{"formula": "Cr1 Mo2 W1", "sg": "#216", "case": "biaxially strained by -0.75% in the (001) plane", "xc": "DFT (PBEsol)", "energy relative to the unstrained structure [meV/atom]": 3.020, "⟨σ_∥⟩ (tension positive) [GPa]": -4.387}
{"formula": "In1 Si1 Te4 Tl1 Zn1", "sg": "#23", "case": "+1% [100] uniaxial strain", "xc": "DFT (PBEsol)", "energy relative to the unstrained structure [meV/atom]": 0.491, "uniaxial stress (tension positive) [GPa]": 0.552}
{"formula": "wurtzite SiGe", "case": "applied [11-20]–[0001] shear of +1.2%", "xc": "DFT (r2SCAN)", "energy relative to the unstrained structure [meV/atom]": 0.486, "shear stress [GPa]": 0.609}
{"formula": "Ca2SF2", "sg": "P-3m1", "case": "+1.5% shear strain between [0001] and [1-100]", "xc": "DFT (r2SCAN)", "energy relative to the unstrained structure [meV/atom]": 0.620, "shear stress [GPa]": 0.766}
{"formula": "Ag1 Cu1 Se4 Si1 Zn1", "sg": "#82", "case": "ε_biax = +1% in the (100) plane, all other strains zero", "xc": "PET-MAD-S 1.6 (machine-learned potential)", "energy relative to the unstrained structure [meV/atom]": 1.830, "⟨σ_∥⟩ (tension positive) [GPa]": 1.270}
{"formula": "beta-HgS", "sg": "#216", "case": "applied [110]–[001] shear of +2.4%", "xc": "DFT (PBEsol)", "energy relative to the unstrained structure [meV/atom]": 1.095, "shear stress [GPa]": 0.581}
{"formula": "Ag2 Al2 Se3 Te1", "sg": "#5", "case": "biaxially strained by -2% in the (001) plane", "xc": "DFT (PBEsol)", "energy relative to the unstrained structure [meV/atom]": 4.353, "⟨σ_∥⟩ (tension positive) [GPa]": -1.366}
{"formula": "Ba1 Ca1 O4 Sr2", "sg": "#65", "case": "ε_biax = -2.4% in the (001) plane, all other strains zero", "xc": "DFT-LDA", "energy relative to the unstrained structure [meV/atom]": 15.62, "⟨σ_∥⟩ (tension positive) [GPa]": -6.691}
{"formula": "Co1 Nb10 Rh1", "sg": "#12", "case": "biaxially strained by +1.5% in the (100) plane", "xc": "PET-OMat-S (machine-learned potential)", "energy relative to the unstrained structure [meV/atom]": 5.555, "⟨σ_∥⟩ (tension positive) [GPa]": 3.336}
{"formula": "cubic ZnSe", "case": "-3% [001] uniaxial strain", "xc": "DFT (PBEsol)", "energy relative to the unstrained structure [meV/atom]": 3.001, "uniaxial stress (tension positive) [GPa]": -1.382}
{"formula": "GaAl6BN8", "sg": "P-4m2", "case": "+1% biaxial strain in the (001) plane", "xc": "DFT (PBEsol)", "energy relative to the unstrained structure [meV/atom]": 1.782, "⟨σ_∥⟩ (tension positive) [GPa]": 2.926}
{"formula": "cubic SrTiO3", "sg": "#221", "case": "applied [110]–[001] shear of +2.25%", "xc": "PET-OMAD-S+D3(BJ) (machine-learned potential)", "energy relative to the unstrained structure [meV/atom]": 2.091, "shear stress [GPa]": 2.587}
{"formula": "O7 Si2 Sr1 Zr1", "sg": "#5", "case": "biaxially strained by +2% in the (001) plane", "xc": "PET-OMAD-S (machine-learned potential)", "energy relative to the unstrained structure [meV/atom]": 6.129, "⟨σ_∥⟩ (tension positive) [GPa]": 3.808}
{"formula": "C2 Si1 Ti1", "sg": "#160", "case": "+1% [0001] uniaxial strain, lateral dimensions fixed", "xc": "DFT (r2SCAN)", "energy relative to the unstrained structure [meV/atom]": 1.353, "uniaxial stress (tension positive) [GPa]": 3.816}
{"formula": "rhombohedral Al4C3", "case": "-0.5% [1-100] uniaxial strain", "xc": "DFT-LDA", "energy relative to the unstrained structure [meV/atom]": 0.276, "uniaxial stress (tension positive) [GPa]": -1.478}
{"formula": "PdCoO2 delafossite", "case": "+1% [0001] uniaxial strain", "xc": "PET-OMat-S (machine-learned potential)", "energy relative to the unstrained structure [meV/atom]": 1.470, "uniaxial stress (tension positive) [GPa]": 4.494}